First-principles data

crystal, space group, case, method, remark, result
MoPd8, No. 139, +1.5% biaxial strain in the (001) plane, GFN1-xTB (tight binding), -, atomic volume 16.2 Å3/atom
D022 zirconium trialuminide, -, -, PBEsol, -, compression modulus 108 GPa
ZnSnGePAs, No. 1, "+2% biaxial strain in the (001) plane, other dimensions held", PBEsol, -, density of states within about 0.2 eV of the Fermi energy 0.035 states/eV per atom; strain energy per atom 7.722 meV atom⁻¹; average in-plane stress (σxx + σyy)/2 (tensile > 0) 2.742 GPa
InAlO3, No. 221, -, PBEsol, without LO-TO splitting, top zone-centre optical mode 813 cm^-1